Calculated properties

According to GLLB-SC, C4H5N3Te in P-1 has a computed band gap of 4.13 eV.